Computed values

| Crystal | Symmetry | Theory | Remark | Result |
|---|---|---|---|---|
| Fr3AlF6 | Fm-3m | r²SCAN shifted to the HSE06 gap | - | onset of direct absorption at 10 per μm 9.15 eV; direct absorption at 589 nm 0.00 per μm; efficiency of an ideal solar cell 0.5 μm thick by direct absorption 0.0 % |
| HgCo2Cl6 | C2/c | r²SCAN+U+rVV10 | - | Neel temperature 17 K; mean field temperature 42 K; Curie Weiss temperature -42 K; magnon bandwidth 7.4 meV; fastest magnon speed 3.4 km/s; slowest magnon speed 1.4 km/s |
| NiV3O8 | C2 | r²SCAN+U | - | hole mass (at 9° from a) 6.6 m_e; hole mass (along b) 8.1 m_e; hole mass (at 9° from the normal to the ab plane) 39 m_e |
| CsBiHgTe3 | Cmcm | r²SCAN+rVV10 | - | band centre from the valence band top (filled shells, Hg 5d) -6.53 eV; electrons per atom (filled shells, Te 5s) 1.9; band centre from the valence band top (filled shells, Te 5s) -10.24 eV; electrons per atom (filled shells, Te 5p) 4.7; band centre from the valence band top (filled shells, Te 5p) -1.49 eV |
| Cu2InBS4 | I-4 | DFT-r2SCAN | - | electron mass (in the ab plane) 0.24 m_e; electron mass (along c) 0.27 m_e |
| NaLi4AuO4 | C2/m | r²SCAN shifted to the HSE06 gap | - | refractive index at 589 nm (at 40° from a) 1.71; refractive index at 589 nm (at 50° from c) 2.07; refractive index at 589 nm (along b) 2.11 |
| ScIn2Al | P4/mmm | DFT-r2SCAN | - | nearest neighbours (In–In) 3.08 Å; nearest neighbours (Sc–Al) 3.08 Å |
| Zr2Fe2GeSiC | Cm | DFT-r2SCAN | - | largest spin moment within a sphere 2.20 μB |
| Ca3Ga2Si4 | C2/m | DFT-r2SCAN | - | unscreened plasma energy of free electrons 4.32 eV; least unscreened plasma energy over polarisations 2.75 eV; lowest plasmon 13.99 eV; sunlight absorbed by an opaque piece 49 %; daylight through a 10 nm film 52 %; width of hyperbolic range 0.00 eV |
| SrMgZn | P-62m | DFT-r2SCAN | - | mean Bader basin volume (Sr) 22.1 Å³; mean Bader basin volume (Mg) 17.1 Å³; mean Bader basin volume (Zn) 44.1 Å³ |
| C12H16ClN5O2S | P-1 | DFT-HSE06 | - | theoretical band gap 3.62 eV |
| Ba3CoRu2O9 | P-3m1 | r²SCAN+U | - | elastic constant (C11) 264 GPa; elastic constant (C12) 98.0 GPa; elastic constant (C13) 85.9 GPa; elastic constant (C33) 274 GPa; elastic constant (C44) 68.5 GPa; elastic constant (C14) 16.8 GPa |
| SrZrRh | P4/nmm | DFT-r2SCAN | - | volume 27.0 Å³/atom |
| La3Ag4Si2 | C2/m | DFT-r2SCAN | - | states at the Fermi level 0.29 per eV per atom |
| NaUCl4 | C2/m | r²SCAN+rVV10 | - | hole mass (along b) 3.4 m_e |
| Cs3La3ZrSe8 | R-3m | r²SCAN+rVV10 | - | hole mass (in the ab plane) 0.80 m_e; hole mass (along c) 9.1 m_e |
| La4Rh2Cu | Cm | DFT-r2SCAN | - | electrons per atom (filled shells, La 5d) 2.2; band centre from the Fermi level (filled shells, La 5d) -1.89 eV; electrons per atom (filled shells, La 4f) 0.2; band centre from the Fermi level (filled shells, La 4f) -1.95 eV; electrons per atom (filled shells, Rh 4d) 8.3; band centre from the Fermi level (filled shells, Rh 4d) -2.54 eV |
| Rb2SrNb6Cl18 | R-3 | r²SCAN+rVV10 | - | net magnetic moment 0.00 μB/atom |
| Pd12Cu3Sn | P4/mmm | DFT-r2SCAN | - | states at the Fermi level per eV per atom of its element (Pd 4d) 1.16; states at the Fermi level per eV per atom of its element (Cu 3d) 0.22; states at the Fermi level per eV per atom of its element (Sn 5s) 0.16; states at the Fermi level per eV per atom of its element (Sn 5p) 0.25 |
| Sr2Zn5Ge3 | P4mm | DFT-r2SCAN | - | nearest neighbours (Zn–Ge) 2.54 Å; nearest neighbours (Ge–Ge) 2.56 Å; nearest neighbours (Zn–Zn) 2.56 Å; nearest neighbours (Sr–Ge) 3.26 Å |
| HfTi2Al | Cmcm | DFT-r2SCAN | - | absorption of a small sphere in water (400 to 700 nm) 13 μm²/μm³; absorption of a small sphere in water (700 to 1350 nm) 4.9 μm²/μm³ |
| GdSbO2Br2 | P4mm | r²SCAN+rVV10 | - | formation energy -2.17 eV/atom |
| BaZn4 | I4/mmm | DFT-r2SCAN | elastically unstable | elastic constant (C11) 85.9 GPa; elastic constant (C12) 13.8 GPa; elastic constant (C13) 36.1 GPa; elastic constant (C33) 40.4 GPa; elastic constant (C44) 19.8 GPa; elastic constant (C66) -1.0 GPa |
| ZrTaC | C2/m | DFT-r2SCAN | - | interband ε2 (3 eV) 12; interband ε2 (5 eV) 10 |
| V5As | Cmmm | DFT-r2SCAN | - | resistivity times mean free path along worst axis 18.4 ×10⁻¹⁶ Ω m²; spin polarisation of current 13 % |
| CaZnSi | P6_3/mmc | DFT-r2SCAN | - | bulk modulus 60 GPa |
| Sr3HfRuO7 | I4mm | DFT-r2SCAN | - | site moments (Ru) 1.19 μB |
| Y3NTe3 | P21/c | r²SCAN+rVV10 | - | elastic constant (C11) 94.0 GPa; elastic constant (C12) 28.8 GPa; elastic constant (C13) 48.6 GPa; elastic constant (C22) 88.7 GPa; elastic constant (C23) 40.8 GPa; elastic constant (C33) 77.9 GPa |
| DyCo3P2 | Pmmn | DFT-r2SCAN | - | formation energy -0.90 eV/atom |
| Sc2CrIrO8 | Cmmm | DFT-r2SCAN | - | states at Fermi level with spin-orbit coupling 0.08 per eV per atom; cohesive energy with spin-orbit coupling 5.71 eV/atom |
| HfWGa | Pmmn | DFT-r2SCAN | - | interband ε2 (3 eV) 17; interband ε2 (5 eV) 8.5 |
| olivine-type NaYbGeO4 | - | DFT-r2SCAN | - | net magnetic moment 0.14 μB/atom |